Computed values

Hf4NbS10 (C2/m), Cl-on-S substitution (ClS) (site 3 of 5), 1 out of 30 / HSE06+D3(BJ) (remark: doubtful: the cells may differ in a second way, such as a distortion that only some of them made, so their differences needn't come from the stated change) / substitutional energy -0.5 eV
Ba2AgIn3Sn4 (C222) / optB88-vdW / DOS near EF (about ±0.4 eV) 0.365 states/eV per atom
copper monoxide (P4_2/mmc) / WC / DOS near EF (about ±0.4 eV) 0.561 states/eV per atom
V2CAs2 (R-3m), 2D slab, 2 monolayers / HSE12s / WF 5.2 eV
InAl3N4 (Pm), neutral missing N atom (VN) (site 4 of 8), cell size N_atoms = 32 / r2SCAN+D3(BJ) / total magnetic moment per cell 1 μ_B / maximum local spin moment 0.058 μ_B
NaInGe2O6 (C2/c), neutral missing O atom (VO) (2-fold site), relative to the pure elements, supercell of 40 atoms / HSE / E_f 3.8 eV
Sc2MnGe2 (P4/mbm), (100) surface, 9.8 Å film / HSE (remark: not the ground state) / WF 3.3 eV
Ca2Rh4InGa3 (P-4m2) / r2SCAN+SOC / DOS near EF (about ±0.4 eV) 0.385 states/eV per atom
Ir7Zn (Fm-3m) / r²SCAN / a-axis lattice constant 7.672 angstrom
LaZr2Ir2 (I4/mmm) / HSE / DOS near EF (about ±0.4 eV) 0.642 states/eV per atom
UCoAs2 (P4/nmm), (100) surface plane, t_film = 3.9 Å / r²SCAN (remark: doubtful: it includes the strain energy of another functional's geometry) / surface energy 1.1 J m⁻²
Y2RhPd (Fm-3m), (110) surface plane, t_film = 4.8 Å / HSE / computed band gap 0.0 eV
CaHe2ZrF6 (Fm-3m) / r²SCAN (remark: doubtful) / effective mass of electrons 3.14 m0
BiRhBr6 (C2) / DFT-LDA (remark: doubtful: it includes the strain energy of another functional's geometry) / formation energy from the elements -0.9 eV/atom
La2Cr2CSi2 (I4/mmm), (100) surface plane, t_film = 4.0 Å / r²SCAN / surface energy 1.2 J m⁻²
AgCd2GaS2Se2 (Cm), Te-on-Se substitution (TeSe) (next to 3 Cd and 1 Ga), 1 out of 8 / GW (G₀W₀@r2SCAN) / computed largest Eg near the Fermi energy 0.714 eV / computed HOMO-LUMO gap 0.714 eV
IrPd8 (I4/mmm), (001) surface plane, t_film = 7.7 Å / BLYP / DOS near EF (about ±0.2 eV) 1.988 states/eV per atom
CeAgCd2 (Fm-3m) / TM / DOS near EF (about ±0.4 eV) 1.002 states/eV per atom / DOS spin polarization near EF 47.67 % / maximum local spin moment 0.889 μ_B
HfTi5In6 (Immm), (001) surface plane, t_film = 12.6 Å / optB88-vdW / DOS near EF (about ±0.2 eV) 1.014 states/eV per atom
AgCu9 (Cmmm), neutral Cu vacancy (site 3 of 5), 50-atom cell, Cu-rich / HSE (remark: doubtful: it includes the strain energy of another functional's geometry) / E_f 0.9 eV
Ca4MgAg (P4/mmm), In-on-Mg substitution (InMg), In doping level: 25% / r²SCAN / DOS near EF (about ±0.4 eV) 0.785 states/eV per atom
Hf2Pt9Ga (P4/mmm), neutral missing Pt atom (VPt) (site 2 of 4), cell size N_atoms = 24 / GGA-PBEsol / DOS near EF (about ±0.4 eV) 0.377 states/eV per atom
layered perovskite distrontium titanate, Bi-on-Sr substitution (BiSr), 1 out of 10 / GGA-PBEsol (remark: doubtful) / total magnetic moment per cell 0.123 μ_B / maximum local spin moment 0.023 μ_B
Hf4Mn (I4/m), neutral C interstitial (C_i), Hf-rich limit, 25-atom supercell / r²SCAN / E_f -1.7 eV